{"formula": "monoclinic Ca₂Si₅N₈", "sg": "Cc, no. 9", "xc": "r2SCAN+rVV10", "formation energy from the elements [eV/atom]": -1.46}
{"formula": "PdIrO4", "sg": "P2/m", "xc": "r²SCAN", "calculated bandgap [eV]": 0.00}